{"compound": "BaPbHfZrO6", "space_group": "Pmmm", "method": "GGA-PBEsol", "remark": "doubtful: the cell and its end members may not have kept one structure", "mixing enthalpy with respect to P4/mmm Ba₂HfZrO₆ and P4/mmm Pb₂HfZrO₆ [meV atom⁻¹]": 0.355}